formula, space group, system, method, remark, result
magnesium tin oxide (MgSn2O3), Pmmn, -, sX-LDA, -, computed largest eigenvalue gap in the neighborhood of the Fermi level 1.150 eV; computed gap between the highest occupied and lowest unoccupied levels 1.150 eV
indium telluride (In3Te), Pnma, -, BEEF-vdW, -, electronic density of states near the Fermi level (within about 0.4 eV) 0.372 states/eV per atom
NbGa, I41/amd, "(001) surface, 14.8 Å film", HSE, doubtful: it includes the strain energy of another functional's geometry, surface energy σ 2.4 J m-2
PtAl4Si, R-3m, "(10-10) surface, 7.3 Å film", MACE-MPA-0 (machine-learned potential), -, surface energy σ 1.2 J m-2
MoTi2Ge2Si4, C222, "(0 0 1) face, slab thickness = 6.5 Å", r²SCAN, -, mean nearest-neighbour (NN) spacing 2.583 Å; geometric slab thickness excluding atomic radii 4.460 Å; minimum interatomic distance 2.556 Å
intermetallic Sc4PdNi3, R-3m, "(10-10) face, slab thickness = 5.2 Å", HSE, -, work function Φ 3.3 eV
indium gallium aluminum antimonide (InGa2AlSb4), I-4, "neutral missing indium atom, cell size N_atoms = 32", HSE, -, computed largest eigenvalue gap in the neighborhood of the Fermi level 0.736 eV; computed gap between the highest occupied and lowest unoccupied levels 0.000 eV
palladium copper antimonide (Pd12CuSb3), P4/mmm, -, r2SCAN+SOC, -, electronic density of states near the Fermi level (within about 0.4 eV) 0.497 states/eV per atom